Calculated properties

Compound, Symmetry, Functional, B_0 [GPa]
Ti2Zn2Sn, Cmmm, hybrid DFT (HSE06), 114